DFT results

r2SCAN+SOC predicts that the (101) surface of Sc5PtAu4 in P4/mmm (6.6 Å thick) has a density of states within about 0.2 eV of the Fermi level of 0.722 states/eV per atom.